First-principles data

At the AMSET without the carriers' screening of phonons (r2SCAN's bands fitted to HSE06's, with spin-orbit coupling) level, ordered Ga₀.₅Al₀.₅N (Pna2₁) (temperature: 600, bands: hse06, carriers: holes, doping: 19) shows a hole mobility at 600 K (AMSET) of 7 cm²/(V s), a second-best-axis μp at 600 K computed with AMSET of 5 cm²/(V s), a ratio of POP to total scattering rate for holes in the pristine crystal at T = 600 K of 89 %, a polar optical phonon scattering rate of holes in the pure crystal at 600 K of 133.2 per ps, a μp from AMSET at 600 K and 10¹⁹ holes/cm³ of 5 cm²/(V s) and a hole conductivity σp from AMSET (10¹⁹ holes/cm³, 600 K) of 8 S/cm. At the AMSET without the carriers' screening of phonons (r2SCAN's bands fitted to HSE06's, with spin-orbit coupling) level, MgBeSn₂P₄ (I4̄) shows a hole mobility at 600 K (AMSET) of 55 cm²/(V s), a p-type PF_max (AMSET, 600 K) of 36.5 μW/(cm K²), an AMSET thermopower at 600 K for 10¹⁹ cm⁻³ hole doping of 421 μV K⁻¹, a peak p-type ZT at 600 K with an assumed lattice thermal conductivity of 1.00, a second-best-axis μp at 600 K computed with AMSET of 57 cm²/(V s) and a polar optical phonon scattering rate of holes in the pure crystal at 600 K of 51.5 per ps.